HSE06 predicts that a C dangling bond (backed by three Si) with added H near the interface of SiO2 on the polar faces of 4H-SiC (0.9 Å into the 4H-SiC from interface 2, the C face, (000-1), of 4H-SiC against SiO2) (remark: one site in one model; shallow levels aren't counted; a lower structure may be missing) has a q (stable for all EF in the 4H-SiC gap) of 0.00 e.